{"formula": "ordered Mg₀.₅Cd₀.₅Se", "sg": "#8", "case": "Ga replacing Cd (site 2 of 2), 1 in 8", "xc": "HSE06", "computed largest spacing between adjacent energy levels near the Fermi level [eV]": 2.108, "computed energy gap between occupied and unoccupied states [eV]": 0.000}
{"formula": "BrCdCl₂Cs", "sg": "#123", "case": "neutral Cs-site vacancy, 40-atom cell", "xc": "DD-RSH-CAM", "remark": "doubtful: the k-mesh, or the interpolation on it, may be too coarse", "computed largest spacing between adjacent energy levels near the Fermi level [eV]": 3.098}